First-principles data

At the r²SCAN shifted to the HSE06 gap level, TiP2S6 (P42/m) shows a refractive index at 589 nm (E ⊥ c) of 3.25 and a n_c(589 nm) of 4.30.
At the r²SCAN shifted to the HSE06 gap level, Y2CuInS4 (Cmcm) shows a RI at 589 nm (along a) of 2.94, an index of refraction along b at a wavelength of 589 nm of 2.81 and a n_c(589 nm) of 2.91.
According to r²SCAN shifted to the HSE06 gap, rhombohedral NaRb4H5 (R-3m) has a refractive index at 589 nm (E ⊥ c) of 1.68 and a n_c(589 nm) of 1.67.
At the r²SCAN+rVV10 shifted to the HSE06 gap level, In3SeCl7 (P3m1) shows a refractive index at 589 nm (E ⊥ c) of 2.03 and a n_c(589 nm) of 1.99.
According to r²SCAN shifted to the HSE06 gap, AgCdO2 (C2/m) has an index of refraction along b at a wavelength of 589 nm of 1.01, a n(589 nm) at 34° from c of 2.54 and a principal refractive index at 589 nm (31° from a) of 2.87.
At the r²SCAN+rVV10 shifted to the HSE06 gap level, triclinic C19H12O2S (P-1) shows a refractive index n at 22° from [010] (λ = 589 nm) of 1.60, a principal refractive index at 589 nm (23° from a) of 2.19 and a n(589 nm) at 26° from c of 3.56.
At the r²SCAN shifted to the HSE06 gap+SOC level, Li2Ba2UO6 (R-3m) shows a refractive index at 589 nm (E ⊥ c) of 1.91 and a n_c(589 nm) of 1.99.
According to r²SCAN+rVV10 shifted to the HSE06 gap, monoclinic manganese(II) telluride (P21/m) has a principal refractive index at 589 nm (31° from a) of 3.20, an index of refraction along b at a wavelength of 589 nm of 3.51 and a n(589 nm) at 41° from c of 3.70. Measurements on MnTe (P63/mmc) find a refractive index of 3.24 (in the basal plane, measured between 8 and 14 um, light propagating along c).
At the r²SCAN+rVV10 shifted to the HSE06 gap level, monoclinic PaBeCsS4 (P21/m) shows a refractive index at 589 nm normal to the ab plane of 2.54, a RI at 589 nm (along a) of 3.14 and an index of refraction along b at a wavelength of 589 nm of 3.47.
At the r²SCAN+rVV10 shifted to the HSE06 gap level, orthorhombic tin(II) metaphosphate (Pbca) shows a RI at 589 nm (along a) of 1.74, an index of refraction along b at a wavelength of 589 nm of 1.75 and a n_c(589 nm) of 1.71.
At the r²SCAN+U+rVV10 shifted to the HSE06 gap level, monoclinic IrFe2Cl8 (Cm) shows a principal refractive index at 589 nm (44° from a) of 1.72, an index of refraction along b at a wavelength of 589 nm of 1.99 and a n(589 nm) at 44° from c of 3.09.
At the r²SCAN+rVV10 shifted to the HSE06 gap level, Fr2K5O2Cl3 (I4/mmm) shows a refractive index at 589 nm (E ⊥ c) of 1.67 and a n_c(589 nm) of 1.86.